Calculated properties

crystal, space group, case, method, remark, result, measured
Sb₂SeTe₂, R3m, "ultrathin sheet, 1L", PBE+D3(BJ), doubtful, ionization energy 5.40 eV, -
Au₂CuMn₃Sn₂, Amm2, -, GGA-PBE, -, net moment 1.24 μB/atom, -
rhombohedral Br₃CsGe(112̄0) slab, R3m, 8.0 Å thick film, PBE0@PBE, -, calculated smallest direct gap 4.121 eV, -
Al₃In(1 0 0) slab, I4/mmm, 4.2 Å thick film, DFT-LDA, doubtful: it includes the strain energy of another functional's geometry, surface energy 0.91 J/m2, -
ilmenite-type MgO₃Ti(0001) slab, -, 4.6 Å thick film, BLYP, doubtful: it includes the strain energy of another functional's geometry, surface energy 1.01 J/m2, -
CsCaH3, R-3m, "neutral O interstitial, under -1% of biaxial strain in the (111) plane (on the ordered crystal's own axes), 45-atom cell, from the pure elements", r2SCAN meta-GGA, -, defect formation energy -3.82 eV, -
CdCl₂, R3̄m, "ultrathin sheet, 3 layers thick", PBE+D3(BJ), -, cleavage energy 0.20 J/m2, -
CdZnO2, P3m1, "(11-20) surface, 5.2 Å film", HSE06@PBE, -, ionization energy 7.10 eV, -
4H-S₂Sn, -, "ultrathin sheet, 3 layers thick", HSE06 hybrid DFT, -, calculated smallest direct gap 2.521 eV, "bulk S2Sn (CdI2 type (C6), P-3m1): smallest direct gap 2.88 eV (direct transition, optical absorption)"
Hf₂SeTe₃, P3m1, "substitutional chlorine on the selenium site (Cl_{Se}), site fraction 1/4", optB88-vdW, -, density of states within about 0.4 eV of the Fermi level 0.424 states/eV per atom, -
AsNbPTa(0 1 0) slab, Pc, 9.6 Å thick film, GGA-PBEsol, -, calculated band gap 0.00 eV, -
Al₃IrRh₂, Cmmm, "neutral aluminum-on-iridium antisite (Al_{Ir}), 24-atom simulation cell", DFT-LDA, -, density of states within about 0.4 eV of the Fermi level 0.329 states/eV per atom, -
O₂V(B), -, "(0 0 1)-oriented surface, 18.5 Å thick film", r2SCAN meta-GGA, doubtful: it includes the strain energy of another functional's geometry, surface energy 0.61 J/m2, -
HfS₃SeSn, P3m1, "neutral tin self-interstitial (Snᵢ), 24-atom simulation cell", DFT-LDA, -, calculated gap between filled and empty levels 0.000 eV, -
FeSe, P4/nmm, -, rev-vdW-DF2, doubtful, density of states within about 0.2 eV of the Fermi level 0.749 states/eV per atom; mean Fermi velocity 2.466 10⁵ m/s, -
As₂BeGe, R3m, -, GGA-PBEsol, -, density of states within about 0.2 eV of the Fermi level 0.060 states/eV per atom, -